r2SCAN gives GeNi2Pt4Si2 (space group No. 6) a density of states N(E) averaged over approximately EF ± 0.4 eV of 0.261 states/eV per atom.
WC predicts that a neutral In vacancy (site 1 of 2) in Br6In2KSc (space group No. 146) (30-atom cell, from the pure elements) (remark: doubtful: it includes the strain energy of another functional's geometry) has an E_form of 1.12 eV.
HSE06 gives Ce3Rh2 (space group R-3) a calculated bandgap energy of 0.00 eV.
HSE06 gives BeCl3Rb (space group No. 36) a calculated smallest direct gap of 6.681 eV.
HISS predicts that AgAuScY(110) (space group No. 216) (4.9 Å film) (remark: doubtful) has a density of states N(E) averaged over approximately EF ± 0.2 eV of 0.664 states/eV per atom.
HSE06 predicts that a (010)-oriented film of AuCa2Pd (about 9 Å thick (on the ordered crystal's own axes), with Zn for the outermost Au) has a density of states N(E) averaged over approximately EF ± 0.2 eV of 0.394 states/eV per atom.
rMGGAC predicts that the (100) surface of YCoRuGe2 (space group I-4m2) (4.0 Å film) (remark: doubtful) has a magnetic moment per atom of 0.34 μB/atom.
PET-OMat-S (machine-learned potential) predicts that B replacing Al in B8 aluminium phosphide (1 in 18) has a substitution energy of 2.13 eV.
r²SCAN+rVV10 predicts that a neutral Cs interstitial in Cs2AuMnBr6 (space group I4/mmm) (30-atom cell) has a net spin magnetic moment per cell of 13 μB and a maximum atom-resolved spin moment of 4.233 μB.
r²SCAN+D3(BJ) predicts that a neutral Br vacancy in BrPoSc (space group No. 59) (24-atom cell, from the pure elements) has an E_form of 3.68 eV.
PBEsol predicts that diyttrium carbide electride(10-11) (9.1 Å film) has a density of states N(E) averaged over approximately EF ± 0.2 eV of 1.041 states/eV per atom.
LDA predicts that Nb2Te3(100) (space group No. 12) (12.4 Å film) (remark: doubtful: it includes the strain energy of another functional's geometry) has a specific surface energy of 0.25 J m-2.
PBEsol gives the (100) surface of MgCdSSe (space group Pmn21) (4.2 Å film) a specific surface energy of 0.39 J m-2.
r2SCAN predicts that Sn replacing Ta in C2MoNb2Ta (space group No. 156) (1 in 4) has a unit-cell parameter a of 3.106 Å, a c lattice constant of 9.876 Å, a mean distance between the dopant and its 3 nearest neighbours of 2.482 Å and a ΔV/V (per-atom volumes) of 1.010 %.
LDA gives a sheet of TiCl2 (space group R3m) (1 layer) a harmonic average of the effective mass of holes over crystal directions of 0.598 m0.
HSE06 predicts that F substituting for O (site 4 of 7) in Na2ZrGe2O7 (space group P-1) (1 in 14) has a unit-cell parameter a of 5.617 Å, a length of lattice vector b of 6.712 Å, a c lattice constant of 9.387 Å, a mean shortest interatomic distance from the doping site of 2.124 Å and a ΔV/V (per-atom volumes) of 2.824 %.